DFT results

Compound	Symmetry	System	Functional	Net p spin on the atom (in its PAW sphere) [electrons]
monoclinic HfO2	P21/c	Ni on Hf's site, charge -2, spin 1, about C1 symmetry, nucleus: O with 3 Hf at 2.10 to 2.18 Å and 1 Ni at 2.29 Å, 2.29 Å from the atom with the most spin	HSE06	0.017